Computed values

At the DFT-PBE level, orthorhombic ordered Sc0.625In0.375N (#25) (under uniaxial strain of +2.4% in the [010] direction) shows an electron effective mass m* of 0.32 mₑ.
According to DFT-PBEsol, cubic BaZrO3 (Pm-3m) (+2.25% uniaxial strain along [001], other dimensions held) has an electron effective mass m* of 0.49 mₑ.
At the mBJ level, tetragonal MgLaLuO4 (#107) shows an electron effective mass m* of 1.43 mₑ.
At the PBE+D3(BJ) level, trigonal Y2S2Se (#164) shows an electron effective mass m* of 0.92 mₑ.
According to LAK, tetragonal PbTi2GeO6 (#99) (remark: doubtful) has an electron effective mass m* of 1.34 mₑ.
According to AM05, orthorhombic YAl4N5 (#71) has an electron effective mass m* of 0.44 mₑ.
According to vdW-DF-cx, rhombohedral HgZnSSe (#160) has an electron effective mass m* of 0.04 mₑ.
According to r2SCAN+D3(BJ)-ATM, rhombohedral ScInO3 (#161) has an electron effective mass m* of 0.41 mₑ.
At the DFT-PBE level, monoclinic AuInO3 (#15) shows an electron effective mass m* of 1.03 mₑ.
At the DFT-r2SCAN level, trigonal ordered Cd0.5Zn0.5Se (#156) shows an electron effective mass m* of 0.11 mₑ.
According to DFT-PBEsol, tetragonal YAlN2 (#123) has an electron effective mass m* of 0.09 mₑ.
At the DFT (LDA) level, hexagonal Zn3PbTe4 (#186) shows an electron effective mass m* of 0.15 mₑ.